Computed values

Within r2SCAN, tetragonal Cu5 Zn4 (I4/mmm, #139) is found to have a L* value of 84, a redness (a*) of 20, a b* of 10 and a metric chroma C*ab of 22.